DFT results

BaAu2Si (#59) was studied in GGA-PBEsol, where its Debye temperature derived from elastic moduli equals 126.2 K. Within HSE12s, CuZnAs (P63mc) is found to have an elastic tensor component C44 of 21.34 GPa, a VRH Poisson's ratio of 0.307, a polycrystalline longitudinal elastic wave velocity vl of 4.343 km/s, a vt (polycrystal) of 2.291 km/s and a Debye temperature derived from elastic moduli of 289.7 K. Within GGA-PBEsol, CsRbNa2Se2 (#99) is found to have an electron effective mass m* of 0.24 m_e. Within GGA-PBEsol, CuO (#131) is found to have a phonon-limited basal-plane resistivity at 300 K of 42.96 μΩ·cm, a c-axis resistivity due to electron-phonon scattering at 300 K of 22.32 μΩ·cm, a λe-ph of 0.423 and a mean free path of electrons at 300 K of 3.791 nm. Within r2SCAN meta-GGA, In3GaS3Se3 (#146) (biaxially strained by -1% in the (0001) plane) is found to have a wavenumber of the lowest-lying optical phonon at the Brillouin zone centre (negative if imaginary) of 51.76 1/cm. Within sX-LDA, ScNb3Zr2 (#189) is found to have a calculated energy gap of 0.0 eV. Au2AgZn (#123) was studied in GGA-PBEsol, where its atomic volume equals 16 Å³ per atom. KNa4Cl5 (#166) was studied in PET-MAD-S 1.6 (machine-learned potential), where its atomic volume equals 24 Å³ per atom. Within r2SCAN meta-GGA, TaNbPd (P4/nmm) is found to have a ΔEf of -0.3 eV per atom. InGa2AlSb4 (#12) was studied in GGA-PBEsol, where its density of states within about 0.2 eV of the Fermi energy equals 0.524 states/eV per atom. Within OFR2, Ti4AuAsC2 (#187) is found to have a density of states within about 0.2 eV of the Fermi energy of 0.707 states/eV per atom. Within HSE06 hybrid DFT, Hf4Al2CB (#164) is found to have a density of states within about 0.2 eV of the Fermi energy of 0.327 states/eV per atom.